Simulation summary

| compound | case | theory | remark | out-of-plane zero-field polarization of the structure in the film's middle (counted from cubic fluorite) [μC/cm²] | electric displacement field in the film's middle [μC/cm²] | out-of-plane strain in the film's middle (relative to the bulk at the same in-plane lattice) [%] |
|---|---|---|---|---|---|---|
| a shorted capacitor of polar (Pca21) Hf0.5Zr0.5O2 (001) between W(110) electrodes | 8 cation planes thick, ordered alloy, bcc W strained to fit the film, single domain, polarization counted from cubic fluorite, with Ga in place of all the outermost cations and 1/2 O removed for each outermost cation at its top interface, polarized toward the top interface | r2SCAN+rVV10 | not checked against measurements; an interface reacted | 57.4 | 58.2 | -0.1 |